With PET-OMAD-S (machine-learned potential), we obtain for In5Ga2AsSb6 (space group R3m) a volume per atom of 31.9 Å³/atom. With r2SCAN, we obtain for LiNbTe2 (space group P63/mmc, no. 194) a lowest zone-center optical phonon frequency (negative if imaginary) of 35.14 cm⁻¹. With PBEsol, we obtain for 3C-Ag (+2% uniaxial strain along [110], other dimensions held) an electron-phonon coupling constant λ of 0.133 and an electron mean free path λ (300 K) of 49.26 nm. Experimentally, unstrained Ag (Fm-3m) has an electron–phonon coupling constant of 0.11 (tunnelling). Calculations on beta-AuSe (space group C2/m, no. 12) with optB88-vdW (remark: without LO-TO splitting) yield a top zone-centre optical mode of 208 cm⁻¹. With r2SCAN, we obtain for BeO2 (space group Pa-3) (-1% biaxial strain in the (001) plane) an E(ε) − E(0) of 1.577 meV/atom and a direction-averaged in-plane stress σ_ip (positive for tension) of -3.973 GPa. With SCAN, we obtain for Cu4AlSn (space group F-43m, no. 216) (remark: doubtful: it includes the strain energy of another functional's geometry) a formation energy from the elements of -0.04 eV/atom. With PBEsol, we obtain for BaSr (space group P63/mmc, no. 194) (remark: doubtful: two programs disagree under PBEsol) an electron-phonon coupling constant λ of 0.200. Calculations on In5P2As2Sb (space group R3m, no. 160) with r2SCAN yield a volume per atom of 28.7 Å³/atom. With HSE06, we obtain for PtAu3 (space group P4/mmm, no. 123) a formation energy from the elements of 0.01 eV/atom. Calculations on Ge3C (space group C2/m, no. 12) with r²SCAN+D3(BJ) yield a DOS near E_F (about ±0.2 eV) of 0.049 states/eV per atom. With MACE-MPA-0 (machine-learned potential), we obtain for LaAl2LuO6 (space group P3m1, no. 156) (remark: doubtful: the cell is unstable against strain in DFT) an elastic constant C44 of 33.11 GPa, a Poisson's ratio (Hill) of 0.360, a longitudinal wave velocity of the polycrystalline aggregate of 4.262 km s⁻¹, an aggregate shear-wave velocity V_S of 1.994 km s⁻¹ and a Θ_D (elastic) of 285.3 K. With HSEsol, we obtain for Zr4TiCu (space group P4/mmm, no. 123) a calculated bandgap energy of 0.00 eV. With PBEsol, we obtain for TiAuIn2 (space group P4/mmm, no. 123) a lowest zone-center optical phonon frequency (negative if imaginary) of 59.34 cm⁻¹, a basal-plane ρ_e-ph at 300 K of 22.88 uOhm cm, a ρ_c (phonon-limited, 300 K) of 16.06 uOhm cm, an electron-phonon coupling constant λ of 0.258 and an electron mean free path λ (300 K) of 8.695 nm. With r²SCAN+SOC, we obtain for W3Zn2CdAl6 (space group Fmmm) a DOS near E_F (about ±0.4 eV) of 0.096 states/eV per atom. With SCAN+rVV10, we obtain for NaLi2O9 (space group Imm2, no. 44) a DOS near E_F (about ±0.4 eV) of 0.237 states/eV per atom. With BEEF-vdW, we obtain for AgInSe (space group Cmcm, no. 63) a calculated bandgap energy of 0.00 eV.